{"compound": "AlOCl", "system": "sheet", "method": "HISS", "electron affinity (EA) [eV]": 3.1}
{"compound": "Rh3S8", "space_group": "#148", "method": "HSE06", "density of states N(E) averaged over approximately EF ± 0.4 eV [states/eV per atom]": 0.246}
{"compound": "Ta4Nb3W", "space_group": "#123", "system": "neutral antisite niobium on the tantalum sublattice (14-fold site), 32-atom cell, from the pure elements", "method": "PET-OMat-S (machine-learned potential)", "E_f [eV]": 0.1}
{"compound": "W3Al8 (100) surface", "space_group": "#12", "system": "8.9 Å film", "method": "HSE03", "theoretical energy band gap [eV]": 0.0}
{"compound": "PtCuAl", "space_group": "#164", "system": "neutral aluminum monovacancy, 36-atom cell", "method": "r2SCAN+D3(BJ)-ATM", "density of states N(E) averaged over approximately EF ± 0.4 eV [states/eV per atom]": 0.328}
{"compound": "Au2Cu3 (0001) surface", "space_group": "#166", "system": "10.7 Å film", "method": "HSE12", "density of states N(E) averaged over approximately EF ± 0.2 eV [states/eV per atom]": 0.197}
{"compound": "TiSnTaS6", "space_group": "#8", "method": "optB88-vdW", "density of states N(E) averaged over approximately EF ± 0.4 eV [states/eV per atom]": 0.335}
{"compound": "CaMg5ZnCu", "space_group": "#44", "method": "r²SCAN", "density of states N(E) averaged over approximately EF ± 0.4 eV [states/eV per atom]": 0.444}